tetragonal Nb5Mo in No. 123 was studied in MACE-MPA-0 (machine-learned potential), where its elastic constant C11 equals 310.0 GPa, its elastic constant C12 equals 131.2 GPa, its elastic constant C13 equals 124.2 GPa, its elastic constant C33 equals 297.9 GPa and its elastic constant C44 equals -2.75 GPa.
Ba2Fe2OSe2Br2 in I4/mmm was studied in DFT (r2SCAN) (remark: doubtful: the cell is unstable against strain in DFT), where its elastic constant C11 equals 61.19 GPa, its elastic constant C12 equals 82.70 GPa, its elastic constant C13 equals 28.87 GPa, its elastic constant C33 equals 84.23 GPa and its elastic constant C44 equals 26.16 GPa.
Within DFT (PBEsol), tetragonal Ag2BrI in No. 123 (on the lattice of Na2BrI) is found to have an elastic constant C11 of 26.80 GPa, an elastic constant C12 of 6.34 GPa, an elastic constant C13 of 17.26 GPa, an elastic constant C33 of 14.35 GPa and an elastic constant C44 of 9.60 GPa.
tetragonal Mn2IrNi3Ga2 in No. 115 was studied in DFT (PBEsol), where its elastic constant C11 equals 267.2 GPa, its elastic constant C12 equals 120.2 GPa, its elastic constant C13 equals 184.2 GPa, its elastic constant C33 equals 241.0 GPa, its elastic constant C44 equals 119.6 GPa and its Poisson's ratio (Hill average) equals 0.333.